DFT results

ReMn2 [P63/mmc]; GGA-PBE; atomic volume: 11.9 Å³ per atom
Cu2Ni3O8 [C2/m]; r²SCAN; atomic volume: 10.2 Å³ per atom
orthorhombic Fe3Zn intermetallic [Cmmm]; r²SCAN; atomic volume: 12.2 Å³ per atom
tetragonal KCr2OF5 [P4/mmm]; r2SCAN+U; atomic volume: 12.9 Å³ per atom
cubic magnesium copper phosphide MgCuP [F-43m]; r²SCAN; atomic volume: 16.2 Å³ per atom
rhombohedral SrCuIO6 [R3]; r2SCAN+rVV10; atomic volume: 14.0 Å³ per atom
KMnHP3O10 [P-1]; r2SCAN+U; atomic volume: 13.2 Å³ per atom
CaZn2In [Pmma]; r²SCAN; atomic volume: 20.9 Å³ per atom